crystal, space group, case, functional, remark, result
diamond cubic Si, Fd-3m, "neutral Si vacancy, 32-atom cell", DFT (PBE), -, average nearest-neighbor outward relaxation at the defect site -0.092 angstrom; maximum atomic displacement in the host lattice 0.092 angstrom
rhombohedral LaYAl₂O₆, R32, "neutral Al-on-La antisite defect, supercell of 40 atoms", DFT (PBEsol), -, average nearest-neighbor outward relaxation at the defect site -0.486 angstrom; maximum atomic displacement in the host lattice 0.486 angstrom
tetragonal ThRu₂, I4₁/amd, "neutral Th-on-Ru antisite defect, (001)-oriented, in-plane biaxial strain of +1%, supercell size 24 atoms", DFT (PBEsol), doubtful: the result may have an error that comes from the set-up or the analysis, average nearest-neighbor outward relaxation at the defect site 0.005 angstrom
Ga3Al2NP4, Cm, "neutral N-on-Al antisite (next to 4 P), 30-atom cell", DFT (PBEsol), -, average nearest-neighbor outward relaxation at the defect site -0.257 angstrom; maximum atomic displacement in the host lattice 0.365 angstrom
Sr2HfTiO6, I4/m, "neutral Hf-on-Ti antisite, 40-atom cell", DFT (PBE), -, average nearest-neighbor outward relaxation at the defect site 0.070 angstrom; maximum atomic displacement in the host lattice 0.131 angstrom
trigonal GeSi₃C₃Sn, P3m1, "neutral missing Si atom (site 1 of 3), supercell of 32 atoms", DFT-LDA, -, average nearest-neighbor outward relaxation at the defect site 0.224 angstrom; maximum atomic displacement in the host lattice 0.251 angstrom
2H-AgAlO₂, -, "neutral missing Ag atom, supercell of 32 atoms", DFT (PBEsol), -, average nearest-neighbor outward relaxation at the defect site 0.029 angstrom; maximum atomic displacement in the host lattice 0.046 angstrom
tetragonal Ti₅SiN₈, I-4, "neutral Si-on-Ti antisite defect (site 1 of 2), supercell of 28 atoms", r2SCAN meta-GGA, -, average nearest-neighbor outward relaxation at the defect site -0.154 angstrom; maximum atomic displacement in the host lattice 0.155 angstrom
trigonal NbGe₂, P3₂12, "neutral missing Ge atom, supercell of 27 atoms", DFT (PBE), -, average nearest-neighbor outward relaxation at the defect site -0.031 angstrom; maximum atomic displacement in the host lattice 0.178 angstrom
rhombohedral CoNi, R-3m, "neutral Ni-on-Co antisite defect, supercell of 32 atoms", r2SCAN meta-GGA, -, average nearest-neighbor outward relaxation at the defect site 0.001 angstrom; maximum atomic displacement in the host lattice 0.006 angstrom
trigonal HfNbN₂, P3m1, "neutral missing Hf atom, supercell of 36 atoms", DFT (PBE), -, average nearest-neighbor outward relaxation at the defect site 0.074 angstrom; maximum atomic displacement in the host lattice 0.083 angstrom
W3MoS8, P-6m2, "neutral S vacancy (site 2 of 4), 48-atom cell", r²SCAN+D3(BJ), -, average nearest-neighbor outward relaxation at the defect site -0.046 angstrom; maximum atomic displacement in the host lattice 0.050 angstrom
hexagonal MnB₂, P6/mmm, "neutral missing B atom, supercell of 24 atoms", DFT (PBE), not the ground state, average nearest-neighbor outward relaxation at the defect site -0.055 angstrom; maximum atomic displacement in the host lattice 0.055 angstrom
tetragonal Ca₄PSbO, I4mm, "neutral missing O atom, supercell of 35 atoms", DFT (PBEsol), -, average nearest-neighbor outward relaxation at the defect site 0.052 angstrom; maximum atomic displacement in the host lattice 0.101 angstrom
trigonal GeSi₂C₃, P3m1, "neutral missing C atom (next to 1 Ge and 3 Si), supercell of 24 atoms", DFT (PBE), -, average nearest-neighbor outward relaxation at the defect site 0.049 angstrom; maximum atomic displacement in the host lattice 0.154 angstrom
SiGeC2, P-4m2, "neutral C vacancy (next to 4 Si), 32-atom cell", r2SCAN meta-GGA, -, average nearest-neighbor outward relaxation at the defect site -0.011 angstrom; maximum atomic displacement in the host lattice 0.067 angstrom